DFT results

Calculations on an F atom (bonded to Pt of the surface; one of 2 alike) of reacted XeF2 (split into Xe (on Pt) and 2 × F (on Pt)) on adsorbate-free Pt (111) facet (adsorbed at a surface density of 0.94 × 10¹⁴ per cm²) with r²SCAN ΔSCF on r²SCAN+rVV10 geometries (remark: not checked against measurements; other products may be lower) yield a BE(F 1s) + Φ(adsorbate-free surface) − BE(F 1s, F bonded to Xe in XeF2 gas) of -4.15 eV, a F 1s BE shift, initial-state part (adsorbate-free surface WF added, reference: F bonded to Xe in gas-phase XeF2) of -0.90 eV and a F 1s BE shift due to final-state effects, referenced to F bound to Xe in XeF2 vapor (WF of the adsorbate-free surface added to the BE) of -3.25 eV.

With HSE06 ΔSCF on r²SCAN+rVV10 geometries, we obtain for an F atom (bonded to C; one of 6 alike) of intact adsorbed hexafluoroacetylacetone (enol) on hydroxylated monoclinic ZrO2(-111), with 4.5 bridging OH per nm² (coverage 0.75 per nm²) (remark: not checked against measurements; at best metastable, as a reacted form is lower; a bond of the surface opens) a core-level F 1s binding-energy shift relative to F bonded to C in gaseous Hhfac, a mean over 6 such atoms of -1.68 eV.

With r²SCAN ΔSCF on r²SCAN+rVV10 geometries, we obtain for an F atom (in ClF2; bonded to Cl) of reacted ClF3 (split into ClF2 (on In and O) and F (on Zn)) on bare amorphous InGaZnO4 (coverage 0.86 per nm²) (remark: not checked against measurements; one small patch, and a learned potential made the glass; other products may be lower; less sure, as electrons probably drifted into a level that the hole pulls down) a F 1s chemical shift referenced to gas-phase ClF3, mean of 3 F bonded to Cl of -0.98 eV and a ΔBE_final(F 1s) vs. F bonded to Cl in gas-phase ClF3, averaged over 3 atoms of this kind of -1.90 eV.

With r²SCAN ΔSCF on r²SCAN+rVV10 geometries, we obtain for an F atom (in F5W; bonded to W; F-W 1.88 Å) of the adsorbed product of the step WF6 → WF5* + F* on adsorbate-free Al (111) facet (adsorbed at a surface density of 0.91 × 10¹⁴ per cm²) (remark: not checked against measurements; the product may have lower forms) a BE(F 1s) + Φ(adsorbate-free surface) − BE(F 1s, F bonded to W in WF6 gas) of -5.50 eV, a F 1s BE shift, initial-state part (adsorbate-free surface WF added, reference: F bonded to W in gas-phase WF6) of -2.36 eV and a F 1s BE shift due to final-state effects, referenced to F bound to W in WF6 vapor (WF of the adsorbate-free surface added to the BE) of -3.14 eV.

With HSE06 ΔSCF on r²SCAN+rVV10 geometries, we obtain for an F atom (bonded to 2 Hf of the surface; F-surface Hf 2.05 to 2.19 Å) of reacted ClF3 (split into ClF (on O) and 2 × F (on Hf)) on clean m-HfO2(001) (adsorbed at a surface density of 0.95 × 10¹⁴ per cm²) (remark: not checked against measurements; the surface is metastable, as it has a lower form; other products may be lower) a F 1s chemical shift referenced to gas-phase ClF3, mean of 3 F bonded to Cl of -1.96 eV.

With PBEsol ΔSCF on r²SCAN geometries, we obtain for substitutional Li on the Mg site adjacent to substitutional F on the O site in periclase (magnesium monoxide) (charge 0, atom: F with 5 Mg at 2.12 to 2.19 Å and 1 Li at 2.34 Å, part of the defect) (remark: such values missed their lab check, which had only other elements) a F 1s core-level shift with respect to F_O in the +1 charge state of -0.66 eV.

Calculations on an F atom (bonded to Ge of the surface) of reacted NF3 (split into FN (on Ge and Si), F (on Si) and F (on Ge)) on Si0.5Ge0.5(100)-p(2×2) (clean, asymmetric-dimer model) (adsorbed at a surface density of 0.82 × 10¹⁴ per cm²) with PBEsol ΔSCF on r²SCAN+rVV10 geometries (remark: not checked against measurements; one random arrangement of the alloy; other products may be lower) yield a F 1s XPS chemical shift referenced to the F atom bonded to N in the free NF3 molecule of -5.62 eV.

With r²SCAN ΔSCF, we obtain for substitutional Sc on the Hf site adjacent to substitutional F on the O site in hafnium zirconate (Pc) (polar orthorhombic phase, Hf and Zr in alternate (001) planes, charge -2, on the O site with 2 Zr at 2.04 to 2.16 Å and 1 Hf at 2.13 Å, atom: F with 2 Zr at 2.20 to 2.25 Å, 1 Sc at 2.27 Å and 6 O at 2.53 to 2.83 Å, part of the defect) (remark: such values missed their lab check, which had only other elements) a F 1s core-level shift with respect to F_O in the +1 charge state of -0.96 eV, a F 1s BE shift due to initial-state effects, relative to the F-on-O defect at q = +1 of -0.87 eV and a final-state relaxation contribution to the F 1s BE shift (reference: F on the O sublattice at charge +1) of -0.09 eV.